{"formula": "SrGe2I6", "case": "sheet", "xc": "PBEsol", "CBM depth below vacuum [eV]": 3.71}
{"formula": "CoNiB", "sg": "Fdd2", "case": "Fe substituting for Co, 1 in 8", "xc": "HSE03", "N(E) within ~0.4 eV of EF [states/eV per atom]": 0.292, "spin polarisation in the vicinity of the Fermi level [%]": -1.42, "total magnetic moment per cell [μ_B]": 9.025, "maximum site-projected spin moment [μ_B]": 2.858}
{"formula": "ordered Zr0.5Ti0.5N", "sg": "I4_1/amd, #141", "xc": "SCAN+rVV10", "remark": "doubtful: it includes the strain energy of another functional's geometry", "formation energy per atom [eV/atom]": -1.98}
{"formula": "Al3PdSc3Si2", "sg": "P31m, #157", "case": "As replacing Si, 1/6 substitution", "xc": "r2SCAN", "energy of substitution [eV]": -0.38}
{"formula": "ZnPt2MgBa", "sg": "I-4m2, #119", "case": "neutral Zn vacancy, supercell of 25 atoms", "xc": "r2SCAN", "mean outward displacement of first-shell atoms from the defect site [angstrom]": 0.235, "maximum change in position of a host atom [angstrom]": 0.238}
{"formula": "Mg2CuGaSe4", "sg": "I-42m", "case": "As substituting for Se, 1 in 20", "xc": "HSE06", "computed maximum bandgap in the neighbourhood of the Fermi energy [eV]": 1.109, "computed gap between the highest occupied and lowest unoccupied levels [eV]": 0.868, "total magnetic moment per cell [μ_B]": 1, "maximum site-projected spin moment [μ_B]": 0.253}
{"formula": "Y4CSn2", "sg": "I4/mmm, #139", "case": "(100) surface plane, 7.1-Å-thick slab", "xc": "r2SCAN", "surface energy per unit area [J m-2]": 1.23}
{"formula": "ordered LaGa0.5Al3.5", "sg": "P4mm, #99", "xc": "LDA", "N(E) within ~0.4 eV of EF [states/eV per atom]": 0.451}
{"formula": "AuCoIr2La6", "sg": "R3, #146", "xc": "HISS", "N(E) within ~0.4 eV of EF [states/eV per atom]": 0.626}
{"formula": "TiHfBa2S6", "sg": "P4mm, #99", "xc": "M08-SO", "computed band gap [eV]": 3.16}
{"formula": "CdO", "sg": "I4/m, #87", "case": "(100) surface plane, 9.0-Å-thick slab", "xc": "HSE06", "valence band maximum below the vacuum level [eV]": 5.65}
{"formula": "Ni2Fe", "case": "slab model of the (001) surface, thickness ~9 Å, Co replacing the outermost Fe atoms", "xc": "PBEsol", "vacuum work function [eV]": 4.88}
{"formula": "ZrWSe3Te", "sg": "P-3m1, #164", "case": "In replacing Zr, x_In = 25%", "xc": "r²SCAN+rVV10", "lattice parameter a [angstrom]": 3.555, "length of lattice vector c [angstrom]": 26.74, "average distance from the impurity site to the 6 nearest atoms [angstrom]": 2.730, "ΔV_atom/V_atom [%]": -0.058}
{"formula": "Ta2Si", "sg": "Pnma, #62", "case": "(100) surface plane, 10.1-Å-thick slab", "xc": "PET-OMat-S (machine-learned potential)", "surface energy per unit area [J m-2]": 2.93}
{"formula": "W8Nb2Ta", "sg": "C2/m, #12", "case": "(001) surface plane, 13.7-Å-thick slab", "xc": "r2SCAN", "vacuum work function [eV]": 3.85}
{"formula": "GaTaHfC", "sg": "P-3m1, #164", "xc": "optPBE-vdW", "N(E) within ~0.4 eV of EF [states/eV per atom]": 0.322}